First-principles data

r2SCAN gives BiVO4 [Ama2] a calculated density of 5.03 g/cm3 and a cohesive energy of 5.01 eV/atom. When BiVO4 (pucherite, Pbcn) is measured, the density is 6.63 g/cm³ (calculated from unit cell, X-ray).

r2SCAN predicts that the La-Mn-Ni compound LaMnNi2 [No. 123] has a calculated density of 6.93 g/cm3, an energy relative to the most stable decomposition products of 208 meV per atom, a cohesive energy of 4.19 eV/atom and a total DOS at the Fermi energy of 0.52 per eV per atom.

r2SCAN predicts that zirconium vanadium oxide (ZrV2O5) [No. 63] has a calculated density of 4.61 g/cm3, an energy relative to the most stable decomposition products of 66 meV per atom and a cohesive energy of 6.65 eV/atom.

r2SCAN gives lanthanum copper oxide (La3CuO5) [No. 2] a calculated density of 6.12 g/cm3, an energy relative to the most stable decomposition products of 36 meV per atom and a cohesive energy of 6.45 eV/atom.

r2SCAN predicts that LiBO2 [P41212] has a calculated density of 2.85 g/cm3, an energy relative to the most stable decomposition products of 19 meV per atom and a cohesive energy of 5.91 eV/atom. Experiment gives LiBO2 (P21/c) a density of 2.18 g/cm³.

r2SCAN+U gives CsTlFeCrVO5(PO4) [No. 12] a calculated density of 4.81 g/cm3 and an energy relative to the most stable decomposition products of 28 meV per atom.

r2SCAN+U+rVV10 predicts that iron iodide (FeI) [No. 216] has a calculated density of 5.14 g/cm3 and an energy relative to the most stable decomposition products of 467 meV per atom.

r2SCAN+rVV10 predicts that SnMo3SiN5 [R-3m] has a calculated density of 7.37 g/cm3, an energy relative to the most stable decomposition products of 163 meV per atom, a cohesive energy of 5.64 eV/atom and a total DOS at the Fermi energy of 0.24 per eV per atom.

r2SCAN gives gold tantalum fluoride (Au2TaF3) [No. 15] a calculated density of 10.95 g/cm3, an energy relative to the most stable decomposition products of 74 meV per atom, a cohesive energy of 4.93 eV/atom and a total DOS at the Fermi energy of 0.18 per eV per atom.

r2SCAN gives scandium niobium nitride (Sc3NbN4) [No. 194] a calculated density of 5.34 g/cm3, an energy relative to the most stable decomposition products of -2 meV per atom, a cohesive energy of 6.74 eV/atom and a total DOS at the Fermi energy of 0.05 per eV per atom.

r2SCAN predicts that Sr2CuNiCoFeN4 [P2] has a calculated density of 5.64 g/cm3, an energy relative to the most stable decomposition products of 97 meV per atom, a cohesive energy of 4.42 eV/atom and a total DOS at the Fermi energy of 0.24 per eV per atom.

r2SCAN gives V3Co [Fm-3m] a calculated density of 7.09 g/cm3, a cohesive energy of 4.75 eV/atom and a total DOS at the Fermi energy of 0.73 per eV per atom.

r2SCAN+rVV10 predicts that ordered W0.5Mo0.5N2 [No. 59] has a calculated density of 9.86 g/cm3, an energy relative to the most stable decomposition products of 44 meV per atom and a cohesive energy of 6.06 eV/atom.

r2SCAN predicts that Rb3CoO2 [Pnma] has a calculated density of 3.96 g/cm3, an energy relative to the most stable decomposition products of -29 meV per atom and a cohesive energy of 3.27 eV/atom.

r2SCAN+U gives nickel palladium oxide (NiPd2O3) [No. 15] a calculated density of 7.39 g/cm3 and an energy relative to the most stable decomposition products of 47 meV per atom.

r2SCAN predicts that niobium digermanide [No. 63] has a calculated density of 7.87 g/cm3, a cohesive energy of 4.91 eV/atom and a total DOS at the Fermi energy of 0.505 per eV per atom. When NbGe2 (CrSi2 type, P6222) is measured, the density is 8.2 g/cm³ (x-ray density).

r2SCAN+rVV10 predicts that Sn2GeAs4 [No. 2] has a calculated density of 5.43 g/cm3, an energy relative to the most stable decomposition products of 32 meV per atom and a cohesive energy of 3.37 eV/atom.

r2SCAN predicts that silver tantalum sulfide (AgTaS3) [No. 2] has a calculated density of 5.92 g/cm3, an energy relative to the most stable decomposition products of -13 meV per atom and a cohesive energy of 4.72 eV/atom. When AgTaS3 (phase not stated) is measured, the density is 6.82 g/cm³ (orthorhombic, layered).

r2SCAN gives lithium magnesium selenide (Li6MgSe4) [No. 111] a calculated density of 2.95 g/cm3, an energy relative to the most stable decomposition products of 39 meV per atom and a cohesive energy of 3.33 eV/atom.

r2SCAN gives lanthanum cobalt nitride (La2CoN2) [No. 139] a calculated density of 7.03 g/cm3, an energy relative to the most stable decomposition products of 57 meV per atom, a cohesive energy of 5.60 eV/atom and a total DOS at the Fermi energy of 0.34 per eV per atom.

r2SCAN gives Sr3LaWN5 [P21/c] a calculated density of 5.96 g/cm3 and a cohesive energy of 5.33 eV/atom.

r2SCAN gives Zn3BN3 [P3] a calculated density of 4.88 g/cm3, an energy relative to the most stable decomposition products of 83 meV per atom and a cohesive energy of 3.90 eV/atom.

r2SCAN gives Cu3BO6 [No. 62] a calculated density of 5.52 g/cm3, an energy relative to the most stable decomposition products of 89 meV per atom and a cohesive energy of 4.53 eV/atom.

r2SCAN gives niobium platinum silicide (NbPt3Si) [No. 129] a calculated density of 14.94 g/cm3, an energy relative to the most stable decomposition products of 22 meV per atom, a cohesive energy of 6.39 eV/atom and a total DOS at the Fermi energy of 0.31 per eV per atom.

r2SCAN predicts that the Sc-Pt-Zn compound ScPtZn2 [No. 59] has a calculated density of 9.88 g/cm3, an energy relative to the most stable decomposition products of 24 meV per atom, a cohesive energy of 3.92 eV/atom and a total DOS at the Fermi energy of 0.39 per eV per atom.

r2SCAN+rVV10 gives ordered In0.6Ga0.4Sb [No. 139] a calculated density of 6.80 g/cm3, an energy relative to the most stable decomposition products of 275 meV per atom, a cohesive energy of 2.73 eV/atom and a total DOS at the Fermi energy of 0.47 per eV per atom.

r2SCAN gives the Fe-Co compound FeCo2 [No. 164] a calculated density of 8.56 g/cm3, an energy relative to the most stable decomposition products of 44 meV per atom, a cohesive energy of 4.81 eV/atom and a total DOS at the Fermi energy of 0.67 per eV per atom.

r2SCAN gives V4CrRh [P4/nmm] a calculated density of 7.56 g/cm3, an energy relative to the most stable decomposition products of 43 meV per atom, a cohesive energy of 4.81 eV/atom and a total DOS at the Fermi energy of 0.49 per eV per atom.

r2SCAN gives NaPdZn [P4/nmm] a calculated density of 4.98 g/cm3, a cohesive energy of 2.60 eV/atom and a total DOS at the Fermi energy of 0.285 per eV per atom.

r2SCAN predicts that vanadium manganese boride (VMn4B3) [No. 140] has a calculated density of 6.70 g/cm3, an energy relative to the most stable decomposition products of 91 meV per atom, a cohesive energy of 4.89 eV/atom and a total DOS at the Fermi energy of 0.30 per eV per atom.

r2SCAN gives Fe2P-type dinickel phosphide a calculated density of 7.54 g/cm3, an energy relative to the most stable decomposition products of 33 meV per atom, a cohesive energy of 4.72 eV/atom and a total DOS at the Fermi energy of 0.64 per eV per atom. Experiment gives it a density of 7.33 g/cm³ (300 K).

r2SCAN gives NbOF [R-3] a calculated density of 5.03 g/cm3, an energy relative to the most stable decomposition products of 80 meV per atom, a cohesive energy of 6.15 eV/atom and a total DOS at the Fermi energy of 0.33 per eV per atom.